{"compound": "TiSnSe4", "space_group": "P2/m, No. 10", "system": "2D slab, 1 layer", "method": "DFT (LDA)", "work function [eV]": 5.98}